surface reaction AlH3(N(CH3)3)(ads) → AlH3(ads) + N(CH3)3(ads) on Rh(111) by rev-vdW-DF2 (remark: this method missed its lab check; it probably has a faster way to split) → activation barrier from the adsorbed reactant 1.49 eV, energy of the transition state relative to the gas-phase reactant -2.53 eV